Simulation summary

Ca3P4 (Fdd2) was studied in diffusion Monte Carlo on cohesion (with LDA's fixed nodes, against r²SCAN+rVV10), where its ΔE_coh (DMC − DFT) equals -0.41 eV/atom.
Within diffusion Monte Carlo on cohesion (with LDA's fixed nodes, against r²SCAN+rVV10), C4N4S3 (Pbcn) is found to have a ΔE_coh (DMC − DFT) of -0.15 eV/atom.
Mg2AsN3 (Cmc21) was studied in diffusion Monte Carlo on cohesion (with LDA's fixed nodes, against r²SCAN), where its ΔE_coh (DMC − DFT) equals 0.02 eV/atom.
SbTeBr (P3m1) was studied in diffusion Monte Carlo on cohesion (with LDA's fixed nodes, against r²SCAN+rVV10), where its ΔE_coh (DMC − DFT) equals -0.15 eV/atom.
Within diffusion Monte Carlo on cohesion (with LDA's fixed nodes, against r²SCAN+rVV10), Rb2Mg(H2P2O7)2·2H2O (P-1) is found to have a ΔE_coh (DMC − DFT) of -0.09 eV/atom.
Within diffusion Monte Carlo on cohesion (with LDA's fixed nodes, against r²SCAN), Al2S3 (R-3c) is found to have a ΔE_coh (DMC − DFT) of 0.00 eV/atom.
Within diffusion Monte Carlo on cohesion (with LDA's fixed nodes, against r²SCAN), Li4ScF7 (F-43m) is found to have a ΔE_coh (DMC − DFT) of 0.05 eV/atom.
Na3BO3 (P21/c) was studied in diffusion Monte Carlo on cohesion (with LDA's fixed nodes, against r²SCAN), where its ΔE_coh (DMC − DFT) equals -0.05 eV/atom.
Sr2ScF7 (P21/c) was studied in diffusion Monte Carlo on cohesion (with LDA's fixed nodes, against r²SCAN), where its ΔE_coh (DMC − DFT) equals -0.07 eV/atom.
Within diffusion Monte Carlo on cohesion (with LDA's fixed nodes, against r²SCAN+rVV10), Cs3SbS3 (P213) is found to have a ΔE_coh (DMC − DFT) of -0.08 eV/atom.
Within diffusion Monte Carlo on cohesion (with LDA's fixed nodes, against r²SCAN), K5Sc3F14 (P4/mnc) is found to have a ΔE_coh (DMC − DFT) of -0.06 eV/atom.
ScSbTe3 (R3m) was studied in diffusion Monte Carlo on cohesion (with LDA's fixed nodes, against r²SCAN+rVV10), where its ΔE_coh (DMC − DFT) equals -0.14 eV/atom.
Within diffusion Monte Carlo on cohesion (with LDA's fixed nodes, against r²SCAN+rVV10), Na3BS3 (C2/c) is found to have a ΔE_coh (DMC − DFT) of -0.11 eV/atom.
Rb2Sr(SeO4)2 (R-3m) was studied in diffusion Monte Carlo on cohesion (with LDA's fixed nodes, against r²SCAN), where its ΔE_coh (DMC − DFT) equals -0.02 eV/atom.
Al9Si2O16(BO3) (Cm) was studied in diffusion Monte Carlo on cohesion (with LDA's fixed nodes, against r²SCAN), where its ΔE_coh (DMC − DFT) equals 0.00 eV/atom.
C6H4BO2Br (C2/c) was studied in diffusion Monte Carlo on cohesion (with LDA's fixed nodes, against r²SCAN+rVV10), where its ΔE_coh (DMC − DFT) equals -0.07 eV/atom.